Simulation summary

| Compound | System | Functional | Remark | Mo-C bond length in the transition state (breaking bond) [Å] | q_Bader(ads) at the TS [e] | Zero-point energy correction to the forward activation energy [eV] |
|---|---|---|---|---|---|---|
| the reaction Mo(CH2CHCH2)Cp(CO)2* → MoCp(CO)2* + CH2CHCH2* on Mo(110) precovered with 4.6 NH per nm² | 1.75 nm² cell | rev-vdW-DF2 | the barrier may be too high, as the path starts above the reactants' lowest state; the saddle has no imaginary mode on a rigid slab | 3.31 | -2.65 | 0.04 |